Computed values

[PBE0-D3(BJ)] gas-phase reaction PdBr2 → PdBr + Br (remark: a ground state's spin is unsure): Pd-Br bond length to the leaving ligand in the reactant = 2.295 angstrom, Wiberg-Mayer bond order to the leaving group (total) = 0.84, relaxed force constant of the breaking bond = 219 N/m, Q_Bader(L), L = leaving ligand, reactant geometry = -0.22 e, electronic dissociation energy with fragments kept at their geometries in the reactant = 203 kJ mol⁻¹